DFT results

crystal	system	functional	remark	result
isolated O⁰–Se⁰ atom pair	lowest electronic state found, classical scattering, repulsive part of the potential, Se projectile on a stationary O target, lab-frame energy	scalar-relativistic r2SCAN	not checked against measurements	nuclear stopping cross section (at 594 eV) 414 eV Å²; nuclear stopping cross section (at 1781 eV) 748 eV Å²; nuclear stopping cross section (at 5936 eV) 1170 eV Å²; nuclear stopping cross section (at 17808 eV) 1560 eV Å²
isolated Ga⁰–Mo⁰ atom pair	lowest electronic state found, classical scattering, repulsive part of the potential, Ga projectile on a stationary Mo target, lab-frame energy	scalar-relativistic r2SCAN	not checked against measurements	nuclear stopping cross section (at 173 eV) 359 eV Å²; nuclear stopping cross section (at 518 eV) 666 eV Å²; nuclear stopping cross section (at 1727 eV) 1210 eV Å²; nuclear stopping cross section (at 5180 eV) 1960 eV Å²
isolated Be⁰–As⁰ atom pair	lowest electronic state found, classical scattering, repulsive part of the potential, Be projectile on a stationary As target, lab-frame energy	scalar-relativistic r2SCAN	not checked against measurements	nuclear stopping cross section (at 112 eV) 42.4 eV Å²; nuclear stopping cross section (at 336 eV) 66.2 eV Å²; nuclear stopping cross section (at 1120 eV) 94.5 eV Å²; nuclear stopping cross section (at 3361 eV) 109 eV Å²
isolated As⁰–Pt⁰ atom pair	lowest electronic state found, classical scattering, repulsive part of the potential, Pt projectile on a stationary As target, lab-frame energy	scalar-relativistic r2SCAN	not checked against measurements	nuclear stopping cross section (at 360 eV) 678 eV Å²; nuclear stopping cross section (at 1081 eV) 1350 eV Å²; nuclear stopping cross section (at 3604 eV) 2560 eV Å²; nuclear stopping cross section (at 10812 eV) 4270 eV Å²
isolated V⁰–Pt⁰ atom pair	lowest electronic state found, classical scattering, repulsive part of the potential, V projectile on a stationary Pt target, lab-frame energy	scalar-relativistic r2SCAN	not checked against measurements	nuclear stopping cross section (at 126 eV) 170 eV Å²; nuclear stopping cross section (at 378 eV) 335 eV Å²; nuclear stopping cross section (at 1261 eV) 645 eV Å²; nuclear stopping cross section (at 3783 eV) 1050 eV Å²
isolated Rh⁰–Au⁰ atom pair	lowest electronic state found, classical scattering, repulsive part of the potential, Rh projectile on a stationary Au target, lab-frame energy	scalar-relativistic r2SCAN	not checked against measurements	nuclear stopping cross section (at 152 eV) 364 eV Å²; nuclear stopping cross section (at 457 eV) 719 eV Å²; nuclear stopping cross section (at 1522 eV) 1410 eV Å²; nuclear stopping cross section (at 4567 eV) 2400 eV Å²
an isolated pair of neutral Rb and Au atoms	lowest electronic state found, classical scattering by the repulsive part of the potential, Rb striking Au at rest, by laboratory energy	scalar-relativistic r2SCAN	not checked against measurements	nuclear stopping cross section (at 143 eV) 313 eV Å²; nuclear stopping cross section (at 430 eV) 611 eV Å²; nuclear stopping cross section (at 1434 eV) 1170 eV Å²; nuclear stopping cross section (at 4302 eV) 1930 eV Å²
an isolated pair of neutral Cr and Ni atoms	lowest electronic state found, classical scattering by the repulsive part of the potential, Cr striking Ni at rest, by laboratory energy	scalar-relativistic r2SCAN	not checked against measurements	nuclear stopping cross section (at 189 eV) 285 eV Å²; nuclear stopping cross section (at 566 eV) 532 eV Å²; nuclear stopping cross section (at 1886 eV) 963 eV Å²; nuclear stopping cross section (at 5658 eV) 1530 eV Å²
isolated C⁰–Mn⁰ atom pair	lowest electronic state found, classical scattering, repulsive part of the potential, Mn projectile on a stationary C target, lab-frame energy	scalar-relativistic r2SCAN	not checked against measurements	nuclear stopping cross section (at 557 eV) 297 eV Å²; nuclear stopping cross section (at 1672 eV) 524 eV Å²; nuclear stopping cross section (at 5574 eV) 797 eV Å²; nuclear stopping cross section (at 16722 eV) 972 eV Å²
an isolated pair of neutral Mn and Zn atoms	lowest electronic state found, classical scattering by the repulsive part of the potential, Mn striking Zn at rest, by laboratory energy	scalar-relativistic r2SCAN	not checked against measurements	nuclear stopping cross section (at 184 eV) 318 eV Å²; nuclear stopping cross section (at 552 eV) 572 eV Å²; nuclear stopping cross section (at 1840 eV) 990 eV Å²; nuclear stopping cross section (at 5521 eV) 1560 eV Å²
an isolated pair of neutral Li and Co atoms	lowest electronic state found, classical scattering by the repulsive part of the potential, Co striking Li at rest, by laboratory energy	scalar-relativistic r2SCAN	not checked against measurements	nuclear stopping cross section (at 949 eV) 255 eV Å²; nuclear stopping cross section (at 2848 eV) 389 eV Å²; nuclear stopping cross section (at 9492 eV) 534 eV Å²; nuclear stopping cross section (at 28475 eV) 615 eV Å²
isolated La⁰–W⁰ atom pair	lowest electronic state found, classical scattering, repulsive part of the potential, La projectile on a stationary W target, lab-frame energy	scalar-relativistic r2SCAN	not checked against measurements	nuclear stopping cross section (at 176 eV) 472 eV Å²; nuclear stopping cross section (at 527 eV) 952 eV Å²; nuclear stopping cross section (at 1756 eV) 1860 eV Å²; nuclear stopping cross section (at 5267 eV) 3170 eV Å²
isolated Co⁰–Rb⁰ atom pair	lowest electronic state found, classical scattering, repulsive part of the potential, Rb projectile on a stationary Co target, lab-frame energy	scalar-relativistic r2SCAN	not checked against measurements	nuclear stopping cross section (at 245 eV) 436 eV Å²; nuclear stopping cross section (at 735 eV) 834 eV Å²; nuclear stopping cross section (at 2450 eV) 1570 eV Å²; nuclear stopping cross section (at 7351 eV) 2400 eV Å²
isolated Mn⁰–Ir⁰ atom pair	lowest electronic state found, classical scattering, repulsive part of the potential, Ir projectile on a stationary Mn target, lab-frame energy	scalar-relativistic r2SCAN	not checked against measurements	nuclear stopping cross section (at 450 eV) 622 eV Å²; nuclear stopping cross section (at 1350 eV) 1240 eV Å²; nuclear stopping cross section (at 4499 eV) 2420 eV Å²; nuclear stopping cross section (at 13496 eV) 4040 eV Å²
isolated Mg⁰–Te⁰ atom pair	lowest electronic state found, classical scattering, repulsive part of the potential, Te projectile on a stationary Mg target, lab-frame energy	scalar-relativistic r2SCAN	not checked against measurements; the basis may hold a barely bound electron too tightly	nuclear stopping cross section (at 18750 eV) 2740 eV Å²
isolated Al⁰–Sc⁰ atom pair	lowest electronic state found, classical scattering, repulsive part of the potential, Al projectile on a stationary Sc target, lab-frame energy	scalar-relativistic r2SCAN	not checked against measurements	nuclear stopping cross section (at 160 eV) 243 eV Å²; nuclear stopping cross section (at 480 eV) 393 eV Å²; nuclear stopping cross section (at 1600 eV) 570 eV Å²; nuclear stopping cross section (at 4801 eV) 749 eV Å²
isolated Br⁰–Os⁰ atom pair	lowest electronic state found, classical scattering, repulsive part of the potential, Br projectile on a stationary Os target, lab-frame energy	scalar-relativistic r2SCAN	not checked against measurements	nuclear stopping cross section (at 142 eV) 286 eV Å²; nuclear stopping cross section (at 426 eV) 563 eV Å²; nuclear stopping cross section (at 1420 eV) 1060 eV Å²; nuclear stopping cross section (at 4260 eV) 1770 eV Å²
isolated B⁰–C⁰ atom pair	lowest electronic state found, classical scattering, repulsive part of the potential, C projectile on a stationary B target, lab-frame energy	scalar-relativistic r2SCAN	not checked against measurements	nuclear stopping cross section (at 211 eV) 110 eV Å²; nuclear stopping cross section (at 633 eV) 142 eV Å²; nuclear stopping cross section (at 2111 eV) 164 eV Å²; nuclear stopping cross section (at 6333 eV) 148 eV Å²
isolated Cu⁰–Pd⁰ atom pair	lowest electronic state found, classical scattering, repulsive part of the potential, Cu projectile on a stationary Pd target, lab-frame energy	scalar-relativistic r2SCAN	not checked against measurements	nuclear stopping cross section (at 160 eV) 305 eV Å²; nuclear stopping cross section (at 479 eV) 579 eV Å²; nuclear stopping cross section (at 1597 eV) 1060 eV Å²; nuclear stopping cross section (at 4791 eV) 1750 eV Å²
isolated Ag⁰–Sb⁰ atom pair	lowest electronic state found, classical scattering, repulsive part of the potential, Sb projectile on a stationary Ag target, lab-frame energy	scalar-relativistic r2SCAN	not checked against measurements	nuclear stopping cross section (at 213 eV) 571 eV Å²; nuclear stopping cross section (at 639 eV) 1130 eV Å²; nuclear stopping cross section (at 2129 eV) 2100 eV Å²; nuclear stopping cross section (at 6386 eV) 3450 eV Å²
isolated Cr⁰–Lu⁰ atom pair	lowest electronic state found, classical scattering, repulsive part of the potential, Lu projectile on a stationary Cr target, lab-frame energy	scalar-relativistic r2SCAN	not checked against measurements	nuclear stopping cross section (at 436 eV) 594 eV Å²; nuclear stopping cross section (at 1309 eV) 1160 eV Å²; nuclear stopping cross section (at 4365 eV) 2260 eV Å²; nuclear stopping cross section (at 13095 eV) 3690 eV Å²
isolated Sr⁰–Lu⁰ atom pair	lowest electronic state found, classical scattering, repulsive part of the potential, Sr projectile on a stationary Lu target, lab-frame energy	scalar-relativistic r2SCAN	not checked against measurements	nuclear stopping cross section (at 150 eV) 339 eV Å²; nuclear stopping cross section (at 450 eV) 641 eV Å²; nuclear stopping cross section (at 1501 eV) 1200 eV Å²; nuclear stopping cross section (at 4502 eV) 2000 eV Å²
isolated N⁰–Ga⁰ atom pair	lowest electronic state found, classical scattering, repulsive part of the potential, N projectile on a stationary Ga target, lab-frame energy	scalar-relativistic r2SCAN	not checked against measurements	nuclear stopping cross section (at 120 eV) 73.3 eV Å²; nuclear stopping cross section (at 360 eV) 123 eV Å²; nuclear stopping cross section (at 1201 eV) 197 eV Å²; nuclear stopping cross section (at 3603 eV) 259 eV Å²
isolated neutral Fe–Fe atom pair	lowest electronic state found, classical scattering by the repulsive part of the potential, Fe striking Fe at rest, by laboratory energy	scalar-relativistic r2SCAN	not checked against measurements	nuclear stopping cross section (at 200 eV) 289 eV Å²; nuclear stopping cross section (at 600 eV) 552 eV Å²; nuclear stopping cross section (at 2000 eV) 1020 eV Å²; nuclear stopping cross section (at 6000 eV) 1620 eV Å²